First-principles data

Compound	Space group	System	Method	WF [eV]
PdRhLa(011) surface	Imma	terminated by La over RhPd2	DFT (r2SCAN)	2.2
Sn3Ru2(001) surface	P-4c2	terminated by RuSn2 over Ru	DFT (r2SCAN)	4.5
Ru3Mo(100) surface	Pmmn	terminated by Ru3Mo over Ru3Mo	DFT (r2SCAN)	4.6
GaRh5Sc2B2(210) surface	P4/mbm	terminated by Sc over Sc and Rh3Ga	DFT (r2SCAN)	4.1
Fe4TiSc(100) surface	F-43m	terminated by 2 Fe over Ti	DFT (r2SCAN)	4.0
NiIrO4	I41md	(101) surface, ending in O over IrO2, O and Ir	DFT (r2SCAN)	6.1
Y3IrCu2Al3	P-62m	(11-20) surface, ending in 2 Al over IrCu2	DFT (r2SCAN)	4.1
HgCuAgGeTe4(101) surface	I-4	terminated by half a plane of Te over Hg	r²SCAN+rVV10	4.9
BiTi(10-10) surface	P63/mmc	terminated by Bi over 2 Ti	DFT (r2SCAN)	4.4
CuZr6As2(11-20) surface	P-62m	terminated by 2 Zr over CuAs2	DFT (r2SCAN)	3.2
FeSi64(100) surface	P-43m	terminated by 8 Si over 8 Si, 8 Si, 8 Si, 8 Si, 8 Si and FeSi8	DFT (r2SCAN)	4.8
NbHf3C2N2(10-11) surface	R-3m	terminated by Nb over N	DFT (r2SCAN)	4.3
Sn3Zr5Si(10-11) surface	P63/mcm	terminated by Sn over Zr	DFT (r2SCAN)	3.9
Ti6Ni7Al16	Fm-3m	(110) surface, ending in 2 Al (out of Ti2Al2) over 2 Al	DFT (r2SCAN)	4.5
Ru3SrO9(021) surface	P21/m	terminated by half a plane of O over O, O, Ru2O, 3 O, O, SrO, 2 Ru, SrO, O, 3 O, Ru2O, O, O, 2 O and O	DFT (r2SCAN)	5.8
UCoGa	P-62m	(10-10) surface, ending in half a plane of UCoGa over Ga	DFT (r2SCAN)	3.6
ZrSi2-type HfGe2(010) surface	-	terminated by Ge over Hf	DFT (r2SCAN)	4.3
Sc5AsTe5	C2/m	(001) surface, ending in Te over Te and Sc	r²SCAN+rVV10	5.1
Al3GaMn4(112) surface	Pmmm	terminated by Al3GaMn4 over Al3GaMn4	DFT (r2SCAN)	4.6
CuNdSi(0001) surface	P63/mmc	terminated by Nd over CuSi	DFT (r2SCAN)	3.3
ScIr3Si7	R-3c	(0001) surface, ending in half a plane of Sc over 3 Si	DFT (r2SCAN)	4.5
In2Ni3S2 shandite(10-11) surface	-	terminated by S over Ni2In	DFT (r2SCAN)	5.3
Ca2MgNi2	Immm	(101) surface, ending in Mg over Ca	DFT (r2SCAN)	3.2
Ni2Ge	P63/mmc	(10-10) surface, ending in NiGe over 2 Ni	DFT (r2SCAN)	4.8